Calculated properties

When cubic AuZnIn in F-43m, #216 is calculated with DFT-r2SCAN, the elastic tensor component C$_{11}$ is 101 GPa, the elastic tensor component C$_{12}$ is 79.1 GPa and the elastic tensor component C$_{44}$ is 18.3 GPa.
We ran DFT-r2SCAN on triclinic MgMo$_{3}$S$_{4}$ in P-1, #2 and found that its elastic tensor component C$_{45}$ is 2.0 GPa, its elastic tensor component C$_{46}$ is 6.5 GPa and its elastic tensor component C$_{56}$ is -4.6 GPa.